Co (Fm-3m), free-standing 0.47 nm diameter [111] nanowire, 10 atoms per repeat, 300 K, current along the wire by RPBE on rescaled PBEsol geometries (remark: not checked against measurements; partly reconstructed from the ideal cut; a lower magnetic state may have been missed) → ballistic conductance (Fermi level shifted by -0.2 eV) 2.82 G₀, ballistic conductance (Fermi level shifted by -0.1 eV) 2.33 G₀, ballistic conductance (Fermi level shifted by +0.1 eV) 2.79 G₀, ballistic conductance (Fermi level shifted by +0.2 eV) 2.52 G₀
hafnium nitride (Fm-3m, cubic), isolated [111] wire in vacuum, 0.61 nm in diameter,, 20-atom Hf<sub>10</sub>N<sub>10</sub> repeat unit, axial transport at 300 K by r²SCAN (remark: not checked against measurements; partly reconstructed from the ideal cut; magnetic here, unlike the bulk, perhaps spuriously; gapped, so only thermal carriers conduct and the value is very unsure; another spin state competes) → ballistic conductance 0.0045 G₀, ballistic conductance per cross-sectional area 0.0012 ×10¹⁵ S/m², ratio to the bulk's ballistic conductance per area 0.0010, ratio to the bulk's conductivity (at the same constant relaxation time) 0.0001